Crystal, Case, Functional, Remark, s-orbital spin population in the atom's PAW sphere [electrons], p contribution to the atom's net spin in its projector augmented-wave (PAW) sphere [electrons], d-projected spin population within the atomic PAW sphere [electrons]
amorphous InGaZnO4, "Zn atom (neighbours O at 1.95, 2.00, 2.11, 2.16 and 2.17 Å; nearest metal In at 3.16 Å; 4.5 Å from the defect) at interstitial H (charge 0; as H on metal; nearest metals Zn at 1.8 Å, Zn at 2.4 Å, Ga at 2.4 Å, In at 2.5 Å and In at 2.9 Å)", LAK on r2SCAN geometries, a learned potential made the glass; this form is never the stable one in HSE06, -0.001, 0.001, 0.008